Formula	Case	Theory	Remark	Result
isolated Sc atom on unsupported graphene with a divacancy whose rim has 4 C sites occupied by O	at its final position after adsorption	r²SCAN+rVV10	-	net atomic charge of Sc from Bader analysis 1.92 e; r_min(Sc–O) 1.92 angstrom; r_min(Sc–C) 2.24 angstrom
one Cl atom on free-standing pristine hexagonal bilayer SiO2	at its deepest site	r²SCAN+rVV10	-	M_tot (spin) 1 Bohr magnetons
CH3C(O)OOH + Si(OH)(SiH3)2(SnH3) → CH3COOH + Si(OH)(SiH3)(SnH3)(OSiH3) (in water)	in pure water, 1 M undissociated molecules, continuum solvation only	DLPNO-CCSD(T)/CBS//B3LYP-D4 plus ωB97M-V/SMD solvation	checked against only a few measurements	free-energy change ΔG from reactants to products at 25 °C -523.1 kJ mol⁻¹
V_O with added F near the a-SiO2/a-InGaZnO4 interface (model 2)	z = 1.8 Å into amorphous SiO2, with z = 0 at interface 2	DFT-r2SCAN	one site in one model; not checked against measurements	binding energy of F relative to a free F atom (positive if bound), charge state +1 before and after binding 6.97 eV; energy released on binding a free F atom, with the Fermi level at the valence-band maximum of amorphous InGaZnO4 4.52 eV; Eb(F) at EF = midgap of a-InGaZnO4 (vs. free F atom, Eb > 0 means bound) 5.27 eV; fluorine binding energy (positive when bound, relative to the free atom) for EF at the bottom of the conduction band of amorphous InGaZnO4 6.03 eV
m-zirconium(IV) oxide	boron hopping between interstitial positions, path: the lowest for long-range travel along one line, charge +3	DFT-HSE06	a rival form or path lies close; not checked against measurements	lowest principal value of the migration dipole tensor, P_saddle − ⟨P_ground⟩ with the ground state averaged over its orientations (positive when it dilates the lattice) -14.1 eV; second-largest eigenvalue of the migration dipole tensor P_sad − ⟨Pgs⟩, ground state averaged over its orientations, positive sign for dilation -5.7 eV; largest eigenvalue of ΔPij = Pij(saddle) − ⟨Pij(ground state)⟩ averaged over orientations (positive for lattice expansion) 6.1 eV
brookite TiO2 supercell of 8 formula units with 2 Ti replaced by Al and 1 O removed	most stable of the configurations tested, unstressed, P1 space group	r²SCAN+rVV10	not checked against measurements; a lower form of the brookite cell exists; the brookite cell's phonons weren't tested	min. lattice const. 5.082 angstrom; intermediate unit-cell length 5.430 angstrom; largest lattice constant 9.131 angstrom; volume per formula unit 31.48 Å^3; Δr_max from ideal atomic positions 0.38 angstrom
an adlayer of atomic P on Rh(211)	1.07 nm² cell	r²SCAN+rVV10//rev-vdW-DF2	the slab's lower magnetic state isn't used	E_f per adsorbate at 13.1 nm⁻² (average, referenced to PH3(g) and H2(g)) -1.65 eV
amorphous 2:2:1 indium-gallium-zinc oxide	Ga atom (with a share of the trapped electrons; neighbours O at 1.90, 1.94 and 1.98 Å; nearest metal In at 2.64 Å; 3.4 Å from the defect) at interstitial H (charge -1; as a hydroxyl; nearest metals Zn at 2.3 Å, Ga at 2.4 Å, Ga at 2.4 Å, In at 2.8 Å and In at 2.9 Å)	DFT-r2SCAN	such values missed their lab check; a learned potential made the glass; it may ionize in a larger cell; metals trap two of the electrons, and in HSE06 such forms are almost never as stable as charge +1	nuclear quadrupole coupling constant C_Q of ⁷¹Ga -22.1 MHz; ηQ 0.35
amorphous Si40O70 cell representing SiOₓ at x = 1.75	reaction Si-O + H2O → Si-OH + H-O of one molecule with one Si-O bond, averaged over 3 representative bonds	PBE0-D3(BJ) on r²SCAN+rVV10 geometries	the same calculation in r2SCAN+rVV10 missed its lab check on reaction energies; the glass is a bond-switching model	ΔE_rxn (vs. free molecule + empty glass, negative = favourable) 0.68 eV
IrSi deposition on the Si-terminated (011) face of IrSi (indexed with b < a < c) by thermal ALD with successive exposures to IrCl3 and SiH3N(CH3)2	doses: 10 Pa for 2 s then 100 Pa for 10 s, with 5 s purges	a mean-field microkinetic model on optB88-vdW//rev-vdW-DF2 (worse than guessing on published processes)	this model missed its lab check; growth from the precursor alone may be false; some by-products' volatility is assumed; saturation is unsure, as dense layers rebuild the surface; self-limited growth, off the film's composition	net Ir deposition per ALD cycle at 100 °C 1.9 atoms/nm²; net Si deposition per ALD cycle at 100 °C 0.00 atoms/nm²
the reaction Ru(C2H5)Cp(CO)* → Ru(C2H5)(Cp)* + CO* on Ru(10-11)	-	harmonic transition-state theory on optB88-vdW//rev-vdW-DF2	the same calculation in rev-vdW-DF2 missed its lab check on barriers; the barrier may be far too high, as the path may not begin at the reactant's lowest pose; the path may not begin at the reactant's pose	log10 of the reverse reaction rate per site in s⁻¹ at unit coverages and 300 °C 5.0
gas-phase reaction of RhCl(CO)2 with NH3 giving the oxidative-addition product RhH(NH2)Cl(CO)2	-	ωB97X-D3(BJ)	-	singlet TS entropy relative to isolated reactants (T = 298 K, p = 1 bar) -155.1 J/(mol K); change in zero-point energy on going from the free reactants to the singlet transition state -1.9 kJ mol⁻¹
Ir(CH3C(O)CHC(CH2)O)* → Ir* + CH3C(O)CHC(CH2)O* on IrAl(110) (mixed Al/Ir termination)	-	rev-vdW-DF2	an earlier saddle may be higher; the saddle is mainly another motion than the bond's breaking	Ir-O bond length in the transition state (breaking bond) 2.56 angstrom; ν_imag of the transition state (magnitude, slab frozen) 56 cm⁻¹; net Bader charge of the adsorbate at the transition state -1.74 e; change in forward activation energy on including zero-point energy 0.01 eV
cuprite (red copper oxide)	bismuth on the copper site (Bi(Cu))	r²SCAN with HSE06 band edges	spin-orbit coupling matters here, and is left out	(+2/+1) level relative to the valence band maximum 0.59 eV; (+2/+1) level's depth below the conduction band minimum 1.45 eV; (+1/0) level relative to the valence band maximum 1.06 eV; (+1/0) level's depth below the conduction band minimum 0.97 eV; (0/-1) level relative to the valence band maximum 1.80 eV; (0/-1) level's depth below the conduction band minimum 0.23 eV
H3PO4-aided aqueous reaction of water with the SiO2 model cluster Si(OH)2F-OSiH3 that breaks the Si–O bond	3 extra explicit H2O, [etchant] = 1 M, associative pathway	ωB97M-V/SMD//B3LYP-D4	this method missed its lab check; the change with temperature is unreliable	Gibbs energy of activation at 80 °C taken as the largest increase from the reactants or any preceding minimum 68.5 kJ mol⁻¹; common logarithm of the transition-state theory (TST) rate per bond per second in 1 molar etchant at 80 °C 2.7; Gibbs energy of activation at 160 °C taken as the largest increase from the reactants or any preceding minimum 87.2 kJ mol⁻¹; common logarithm of the transition-state theory (TST) rate per bond per second in 1 molar etchant at 160 °C 2.4
In-Ga-O in the amorphous phase (In:Ga at. ratio 2:1)	O atom (neighbours Ga at 1.86 Å (which has 3 O), In at 2.09 Å (6 O), In at 2.29 Å (5 O), In at 2.37 Å (6 O); 2.78 Å from the defect) at an O vacancy (charge +1; the missing O was bonded to 1 In and 2 Ga; nearest metals Ga at 1.8 Å, Ga at 2.1 Å, In at 2.3 Å, In at 3.1 Å and In at 3.5 Å)	DFT-r2SCAN	a learned potential made the glass; it may ionize in a larger cell; this form is never the stable one in HSE06	local s spin magnetization inside the PAW sphere 0.005 electrons; atomic p spin population (PAW sphere) 0.055 electrons
gas-phase ligand exchange Ru(CH3)Cp(CO)2 + SiH2Cl2 → RuCpCl(CO)2 + SiH2ClCH3	-	transition-state theory with Eckart tunneling on ωB97M-V//ωB97X-D3(BJ)	not checked against measurements; part of the path wasn't followed, so the barrier may be higher	common logarithm of the limiting high-pressure reaction probability per collision at 100 °C -23.3; common logarithm of the limiting high-pressure reaction probability per collision at 200 °C -19.5; common logarithm of the limiting high-pressure reaction probability per collision at 300 °C -17.1; common logarithm of the limiting high-pressure reaction probability per collision at 400 °C -15.4
CH2CHCH2 on CoSi(100) with mixed Co/Si termination	periodic surface cell of 1.17 square nanometres	optB88-vdW//rev-vdW-DF2	not checked against measurements	E_f per adsorbate at 6.8 nm⁻² (average, referenced to CH4(g) and H2(g)) 3.01 eV
amorphous InGaZnO4 of low density (5.24 g/cm³)	11 O atoms (those within 4 Å of the defect) at an O vacancy (charge 0; the missing O was bonded to 1 In, 1 Ga and 1 Zn; nearest metals Ga at 1.5 Å, Zn at 1.7 Å, In at 2.3 Å, Zn at 3.0 Å and Zn at 3.2 Å)	DFT-r2SCAN	not checked against measurements; a learned potential made the glass; the structure isn't a minimum in HSE06	average O 1s XPS binding-energy shift (initial-state approximation, referenced to the same atoms without the defect) -0.02 eV
amorphous SiO2 surface with an OH density of 4.1 nm⁻²	reaction O-H* + MoOCl4 → O-MoOCl3* + HCl at a full inhibitor layer of butylphosphonic acid (bound by BuPO3H2 + OH* → PC4H10O3* + H2O; 3.4 per nm²), less one molecule per cell,, 1.45 nm² periodic slab model	r²SCAN+rVV10	not checked against measurements; one patch of a glass that a learned potential made; the slab has a lower form	transition-state energy relative to the separated reactants 0.75 eV; activation barrier relative to the adsorbed state 2.06 eV; inhibitor-induced shift in transition-state energy (inhibited minus uninhibited surface, each at its best site) 1.19 eV; E(adsorbed products) − E(separated reactants) 0.01 eV; reaction energy to the fully separated products, referenced to the separated reactants 0.14 eV
a-Si3N4 with 4.3 NH2/nm² and 4.3 NH/nm²	reaction [C2H2N3]* + MoO2Cl2 → Cl* + [C2H2N3]MoO2Cl at a full inhibitor layer of 1,2,4-triazole (bound by triazole + NH2* → C2H2N3* + NH3; 3.4 per nm²), less one molecule per cell,, 1.16 nm² periodic slab model	HSE06-D3(BJ)//r²SCAN+rVV10	not checked against measurements; its edge-sharing tetrahedra may be unusually reactive; one patch of a glass that a learned potential made; the slab has a lower form	transition-state energy relative to the separated reactants 1.35 eV; activation barrier relative to the adsorbed state 2.79 eV; E(adsorbed products) − E(separated reactants) -0.49 eV; reaction energy to the fully separated products, referenced to the separated reactants 0.37 eV
aqueous conversion of [Ti(C2H7O7P2)(OH)(H2O)3]²⁺ (octahedral, singlet, ligand bound by 2 phosphoryl O, protonated at alcohol O and phosphoryl O ×3) to [Ti(C2H8O7P2)(OH)2(H2O)2]²⁺ (octahedral, singlet, ligand bound by 2 phosphoryl O, protonated at alcohol O and phosphoryl O ×4)	balanced by liquid water; ligand, in any protonation state: 1-hydroxyethane-1,1-diphosphonate	r²SCAN-D4/SMD//B3LYP-D4 with no outer waters	not checked against measurements	Gibbs energy change under standard-state conditions at 25 °C 10.9 kJ mol⁻¹
SiMe3Cl adsorbed on bare AlN(10-10)	coverage 1.08 per nm², intact	ωB97M-V//r²SCAN+rVV10	not checked against measurements; at best metastable, as a reacted form is lower in r2SCAN+rVV10	adsorption energy E_ads (negative = exothermic) -1.12 eV
wurtzite AlN with B on 16.7% of the cation sites, with the dopants filling whole columns along c	stress-free, Al40B8N48 cell, uniform polarization reversal through the layered hexagonal structure	HSE06 on r²SCAN+rVV10 geometries	not checked against measurements	polarization reversal barrier 395.2 meV per formula unit